Calculated properties

With rev-vdW-DF2, we obtain for a two-dimensional crystal of rhombohedral Hf3VTe8 (R-3m) (layer number N = 1) a density of states within about 0.2 eV of the Fermi level of 0.513 states/eV per atom. Calculations on monoclinic BaSr3Cu2Si4O14 (Cm) with HSE06 hybrid DFT yield a density of 4.188 g/cm³, a mean distance to the nearest neighbour of 1.805 Å, a lattice constant a of 11.64 Å, a lattice constant b of 11.48 Å, a lattice constant c of 5.125 Å and a β of the conventional cell of 90.61 °. With DFT (PBEsol), we obtain for the monoclinic HgP2(11-20) surface (Cm) (thickness t = 6.7 Å) a calculated band gap of 0.00 eV. Calculations on the (100) surface of Ba2CdB2O6 (C2/m) (12.7 Å film) with HSE06 hybrid DFT yield an ionization potential of 5.04 eV. With SevenNet-l3i5 (machine-learned potential), we obtain for tetragonal SrPd2InSn (P4/nmm) a formation energy of -0.69 eV per atom. With DFT (PBEsol), we obtain for a neutral Zr-on-Ti antisite (site 1 of 2) in ZrTi4N2 (R-3m) (28-atom cell, from the pure elements) a formation energy of 0.37 eV. Calculations on Te_S (next to 1 Cu, 1 Mn and 2 Zr) in orthorhombic CuMnZrS4 (Imma) (1 out of 16) with HSE06 hybrid DFT yield a density of states within about 0.4 eV of the Fermi level of 0.211 states/eV per atom, a spin polarisation near the Fermi level of 89.20 %, a net spin moment of the cell of 16 μB and a largest spin moment on one atom of 4.317 μB. With SCAN+rVV10, we obtain for triclinic V2Ti2O7 (P-1) (remark: doubtful: it includes the strain energy of another functional's geometry) a formation energy of -3.05 eV per atom. With HSE06 hybrid DFT, we obtain for the (110) surface of La2I5 (P21/m) (7.7 Å film) (remark: doubtful: this k-mesh is coarse for a metal) an electron affinity of 3.73 eV. Calculations on tetragonal Cs2NbCl4Br2 (I4/mmm) with DFT (PBEsol) yield a bulk modulus of 12 GPa. Calculations on orthorhombic Sn2Ge8Se5STe4 (Amm2) with DFT (PBEsol) (remark: doubtful: the cell and its end members may not have kept one structure) yield an energy of mixing from SnGe4Se3Te2 and SnGe4S3Te2 in the I4mm structure of -3.899 meV/atom. Calculations on the (11-20) surface of CoAl5 (P-3m1) (8.4 Å film) with optB88-vdW yield a spin polarisation near the Fermi level of -25.58 % and a largest spin moment on one atom of 0.825 μB. With r²SCAN+D3(BJ), we obtain for Nb_Ta in triclinic Ta2Pt3S2Se8 (P-1) (1 out of 4) a substitution energy of -0.17 eV. With DFT (PBEsol), we obtain for neutral V_Zr in tetragonal HfZrN2O (I4mm) (supercell size: 25 atoms) (remark: doubtful: the moment doesn't fit the electron count, so bands are partly filled on this k-mesh) a calculated widest gap near the Fermi level of 2.058 eV and a calculated gap between filled and empty levels of 0.000 eV. Calculations on Cs5AuAs2 (R-3m) with mBJ yield a mean electron effective mass of 0.51 electron masses. With DFT (PBEsol), we obtain for neutral v_Te (next to 1 V and 2 Zr) in a sheet of ZrVTe4 (36-atom supercell, elemental reference states) a formation energy of 1.91 eV. Calculations on Zn_Pb in alpha-PbO2 (Pbcn) (1 out of 8) with r2SCAN meta-GGA yield a net spin moment of the cell of 2.031 μB and a largest spin moment on one atom of 0.549 μB. Calculations on Pd3Au3Ga2 (P-62m) with BEEF-vdW (remark: doubtful: it includes the strain energy of another functional's geometry) yield a formation energy of -0.32 eV per atom. With r2SCAN meta-GGA, we obtain for the (010) surface of Na6CdGe2 (C2/m) (7.8 Å film) a mean distance to the nearest neighbour of 2.882 Å, a distance between the film's outermost nuclei of 5.954 Å and a shortest distance between two atoms of 2.529 Å. Calculations on the (010) surface of IrPtGe2 (P21/m) (7.4 Å film) with v2-sregTM yield a calculated band gap of 0.00 eV. Calculations on a sheet of HfVS2Se2 (C2/m) (1 layer) with HSE06+D3(BJ) yield a calculated band gap of 0.00 eV. Calculations on Ag_Mg (next to 6 Mg, 4 Sr and 2 Zn) in orthorhombic SrMg4Zn (Pmma) (1 out of 16) with OFR2 (remark: doubtful: it includes the strain energy of another functional's geometry) yield a substitution energy of 0.03 eV. With vdW-DF3-opt2, we obtain for a (100) film of Hf2Si (about 10 Å thick, with Ti for the outermost Hf) a calculated band gap of 0.00 eV. Calculations on orthorhombic Sr2CdSb2 (Cmc2_1) with DFT (PBEsol) yield a volume of 32.7 Å³ per atom.